First-principles data

RPBE//r2SCAN+rVV10 run on HfF4 (amorphous), reaction Hf* + 4 F* + 3 Ga(NMe2)3(g) → Hf vacancy + HfF(NMe2)3(g) + 3 GaF(NMe2)2(g) at a top Hf atom (originally bonded to 6 F), 1.39 nm² cell (remark: r2SCAN+rVV10 missed its lab check on which materials etch; one site of one small amorphous model) finished: overall reaction energy, normalised to the number of atoms removed = 1.74 eV
TASK on r2SCAN geometries run on ZnTe (F-43m) with Na on 3.12% of the Zn sites (5.6×10²⁰ cm⁻³), periodic array of neutral dopants, at the undoped r2SCAN+rVV10 lattice, no spin-orbit coupling (remark: not checked against measurements) finished: position of the L conduction-band minimum relative to Ec before doping = 0.259 eV, dopant-induced change in the L-valley offset from the conduction band edge = 0.016 eV